Q: What does GGA-PBEsol give for the band of the O-H stretch of hydrogen-bonded OH bonded to two Sr and Ti (4 modes per cell) on hydroxylated tetragonal SrTiO3(001), SrO-ended, with 3.3 OH that bridge two Sr and 3.3 lattice OH per nm² (cell area 1.2 nm²) (remark: not checked against measurements; the real surface's full reconstruction is left out)?
A: The infrared intensity per cell for polarization perpendicular to the surface is 1100 km/mol.

Task: estimate the r²SCAN+rVV10//rev-vdW-DF2 result for the bond scission of adsorbed CFO that gives CF* and O* on rhodium (111) (remark: not checked against measurements; the slab's lower magnetic state isn't used).
Answer: surface reaction energy ΔE, each adsorbate in its own cell -0.32 eV

Q: What does HSE06 give for a single H2O inserted as an intact molecule or an OH pair into an a-InGaZnO4 model cooled at 3 K/ps (at a site beside a void where it rests at charge 0 as two hydroxyls, with O bonded to Ga at 1.92 Å, Zn at 1.96 Å, and O bonded to Ga at 1.92 Å, Zn at 2.06 Å, In at 2.28 Å, Fermi level at the conduction band minimum, against water vapour) (remark: a learned potential made the glass; not checked against measurements, and a related check on crystals missed; without dispersion; one site in one model)?
A: The ΔEf (charge 0) is -1.28 eV.

Task: estimate the HSE06 ΔSCF on r²SCAN+rVV10 geometries result for a surface O atom (bonded to Hf, and to Si of the adsorbate; accepting an H bond from O; level with the adsorbate-free surface's top heavy atom) beside the adsorbed product of the step O-H* + Si(OEt)4 → O-Si(OEt)3* + EtOH on hydroxylated monoclinic HfO2(-111) surface (2.3 terminal OH/nm², 2.3 bridging OH/nm²) (adsorbed at an areal density of 0.76/nm²) (remark: its lab check passed, but had no case like this; the product may have lower forms).
Answer: O 1s XPS binding energy referred to the vacuum level of the surface before adsorption and calibrated to a single measured peak 535.16 eV and binding energy offset of the oxygen 1s photoemission peak from the substrate's own peak -0.04 eV